Simulation summary

revPBE gives TiWN in P3m1, trigonal a density of states within about 0.2 eV of the Fermi level of 0.427 states/eV per atom and a mean Fermi velocity of 5.211 10⁵ m/s.
PBEsol gives TaTi₂Ni₂Si₃ in Pm, monoclinic (in the unit cell of HfTi₂Ni₂Si₃) a density of states within about 0.2 eV of the Fermi level of 0.926 states/eV per atom.